{"formula": "InNbO4", "sg": "Cmmm", "xc": "PBEsol", "mean electron mass [m_e]": 0.63}
{"formula": "ScGaZnO4", "sg": "R3m", "xc": "PBE", "mean electron mass [m_e]": 0.33}
{"formula": "Mg6ZnS7", "sg": "R-3m", "case": "ε_biax = -1.5% in the (0001) plane", "xc": "PBE", "mean electron mass [m_e]": 0.42}
{"formula": "MgZn5O6", "sg": "P3m1", "case": "keeping the CdZn5O6 lattice", "xc": "PBE", "mean electron mass [m_e]": 0.16}
{"formula": "ordered CdSe0.25Te0.75", "sg": "P3m1", "xc": "SCAN", "mean electron mass [m_e]": 0.08}
{"formula": "La2Ti2O7", "sg": "Fd-3m", "case": "keeping the La2Zr2O7 lattice", "xc": "LDA", "mean electron mass [m_e]": 0.96}
{"formula": "Ba3ZrTi2O9", "sg": "P4/mmm", "case": "ε_biax = -1.2% in the (001) plane", "xc": "WC", "mean electron mass [m_e]": 0.60}
{"formula": "Ge7Si5", "sg": "R3", "xc": "LDA", "remark": "doubtful: the gap is so narrow that the bands may be inverted", "mean electron mass [m_e]": 0.27}